Computed values

Formula	System	Theory	Remark	Result
wurtzite CoO(0001) with 5.7 bridging OH per nm² (a model of cobalt's native oxide)	reaction [C2H3O2]* + MoCl5 → Cl* + [C2H3O2]MoCl4* at a full inhibitor layer of acetic acid (bound by AcOH + OH* → C2H3O2* + H2O; 5.7 per nm²), 1.40 nm² cell	r2SCAN+rVV10	not checked against measurements; its electronic state is in doubt; other bonds change too	reaction energy before product desorption, relative to the separated reactants -1.04 eV
amorphous indium zinc oxide with an atomic In:Zn ratio of 1:1	In atom (bonded to 5 O at 2.05 to 2.34 Å), defect-free, quenched sample 1	HSE06 on r2SCAN geometries	such values missed their lab check, which had only other elements; a learned potential made the glass	¹¹⁵In nuclear quadrupole coupling constant (C_Q) -301 MHz
Ni_6 cluster on monolayer WS2	lowest form found, unreacted with the surface	HSE06+D3(BJ)//r2SCAN+rVV10	the same calculation in r2SCAN+rVV10 missed its lab check	E_b/n relative to isolated gas-phase atoms (positive = bound) 2.34 eV; energy cost of dividing into two surface-bound clusters with 4 and 2 atoms 0.33 eV
Mo(NH)Cl3* decomposition to MoNCl3* + H* over Mo/N-terminated β-Mo2N(001)	-	RPBE//rev-vdW-DF2	this method puts whole depositions too far uphill; the program warned about an electronic state	reaction energy with each species adsorbed separately -0.08 eV
AlBr adsorbed on Mo(111)	-	RPBE//rev-vdW-DF2	the same calculation in rev-vdW-DF2 missed its lab check on binding energies; some starts fell apart, so it may be short-lived	G_ads (harmonic), 10 Pa, 200 °C -1.92 eV; G_ads (harmonic), 10 Pa, 300 °C -1.68 eV; G_ads (harmonic), 10 Pa, 400 °C -1.44 eV
Si(111), with one H on each top Si atom	etch step (*Si)Si(OH)3 + HF(g) → *SiH + SiF(OH)3(g) (HF breaking the last Si-Si back bond; once the site has reacted with 2 H2O), 1.15 nm² cell	transition-state theory on r2SCAN+rVV10	this method missed its lab check on barriers	log10(rate/s⁻¹) per free site, from the gas at 1 Torr and 25 °C -14.2; log10(rate/s⁻¹) per free site, from the gas at 1 Torr and 250 °C -7.1; log10(rate/s⁻¹) per free site, from the gas at 1 Torr and 600 °C -3.3; base-10 logarithm of the forward rate constant in s⁻¹ at 25 °C, with the adsorbed state as the initial state -12.6; base-10 logarithm of the forward rate constant in s⁻¹ at 250 °C, with the adsorbed state as the initial state -1.9; base-10 logarithm of the forward rate constant in s⁻¹ at 600 °C, with the adsorbed state as the initial state 3.7
TiN (100), bare	bis(ethylbenzene)molybdenum adsorbed on a full inhibitor layer of aniline (bound by aniline → C6H6N* + ½ H2; 4.5 per nm²), less one molecule per cell,, 1.78 nm² cell, gas at 10 Pa	transition-state theory on optB88-vdW//r2SCAN+rVV10	not checked against measurements; a structure isn't fully relaxed; with estimated vibrations	base-10 logarithm of the equilibrium fractional coverage of the intact adsorbate at 250 °C, without reactions -4.6
the aqueous cleavage of the Si-N bond of SiH(NH2)2-NHSiH3 (a cluster model of hydrogen-rich nitride or polysilazane) by water (helped by H3PO4)	3 further explicit waters, etchant at 1 mol/L, an alternative to the lowest path found, associative path	r2SCAN-D4/SMD//B3LYP-D4	this method missed its lab check; rough, as a constrained structure stands in for a saddle; ωB97M-V's Si-N barriers are far below those from measured etch rates	overall free-energy barrier ΔG‡ (25 °C, largest climb from the reactants or any earlier minimum) 39.5 kJ/mol
clean (0001) surface of ruthenium	HfCl4 adsorbed on a full inhibitor layer of benzotriazole (bound by benzotriazole → C6H5N3*; 1.9 per nm²), 1.57 nm² cell	rev-vdW-DF2//r2SCAN+rVV10	not checked against measurements	molecular ΔE_ads (negative for binding) -2.22 eV
polar orthorhombic (Pca21) Hf0.5Zr0.5O2 with Gd on 6.25% of the cation sites and compensating vacancies on 1.56% of the O sites	(111) film at -1% biaxial strain, one quasi-random Hf15Zr15Gd2O63 cell, single domain, axis 1 the long one and 3 along the polarization as counted from fluorite	r²SCAN	not checked against measurements	clamped-film piezoelectric coefficient d33,f along the film normal -3.16 pm/V
the gas-phase ion-pair formation e⁻ + MoO2HCl → MoO2H⁺ (rearranged) + Cl⁻ + e⁻	-	B2GP-PLYP-D3(BJ)//ωB97X-D3(BJ)	not checked against measurements	reaction threshold energy from thermochemistry at 0 K 9.31 eV
NiSi2	(110) slab, fluorite structure, unreconstructed, terrace ending in a whole Si-Ni-Si layer, vicinal to (111), third lowest-energy edge termination in PBEsol at midway chemical potentials, whose least coordinated atom is Si with 3 neighbours, with 1 more Si atom per period than the crystal and its terraces would have	r2SCAN+rVV10 on rescaled PBEsol geometries	not checked against measurements	work function φ 5.0 eV
α-Al2O3(0001), hydroxylated, 15.3 bridging OH groups/nm²	reaction O-SiMe3* + Al2Me6 → O-Al2Me5* + SiMe4 (inhibitor's displacement; following O-H* + SiMe3(NMe2) → O-SiMe3* + HNMe2; the grafted Si is bonded to one O of the surface), 1.37 nm² cell	r2SCAN+rVV10	not checked against measurements	precursor-state adsorption energy before reaction (negative = bound) -0.75 eV; energy change from the separated reactants to the separated products, at the energetically preferred site found -1.00 eV
amorphous AlOF	reaction AlBr* + F* + SiBr4(g) → AlBr2* + SiFBr3(g) at a top Al atom (originally bonded to 4 F and 2 O), in a rebuilt form of the surface, 1.39 nm² cell	ωB97M-V//r2SCAN+rVV10	not checked against measurements; a state may be metastable; one site of one small amorphous model	ligand uptake energy (negative = exothermic) -0.07 eV
wurtzite-type ZnO containing Si at 2.08% of cation sites and charge-balancing cation vacancies at 2.08% of cation sites	stress-free, one quasi-random Zn46SiO48 cell, single domain	r2SCAN+rVV10	not checked against measurements	piezoelectric constant e33 1.30 C/m2; piezoelectric constant e31 -0.67 C/m2; piezoelectric constant e15 -0.52 C/m2; thin-film piezoelectric stress constant e31,f (clamped) -1.35 C/m2
a-InGaZnO (In:Ga:Zn = 1:2:1)	O atom (bonded to 2 In, 1 Ga and 1 Zn; to 1 In, 1 Ga and 1 Zn without the defect; 2.68 Å from the defect) at an O vacancy holding two H (charge 0; as two H on metals; the missing O was bonded to 3 In; nearest metals In at 2.1 Å, In at 2.1 Å, In at 2.1 Å, Ga at 3.2 Å and Zn at 3.7 Å)	r²SCAN	not checked against measurements; a learned potential made the glass; with the core hole its sign may differ	O 1s XPS binding energy shift (initial-state approximation) referenced to the mean of all O sites in the defect-free film -0.26 eV; O 1s binding energy shift without final-state effects, relative to the same atom in the absence of the defect 0.23 eV